First-principles data

Compound	Case	Method	Remark	Molecular adsorption energy (negative if bound) [eV]
amorphous Si3N4 with 4.3 NH2 and 4.3 NH per nm²	tricarbonyl(trimethylenemethane)ruthenium adsorbed on a full inhibitor layer of acetylacetone (enol) (bound by Hacac + NH2* → C5H7O2* + NH3; 3.4 per nm²), 1.16 nm² cell	rev-vdW-DF2//r²SCAN+rVV10	not checked against measurements; one patch of a glass that a learned potential made; the slab has a lower form	-0.42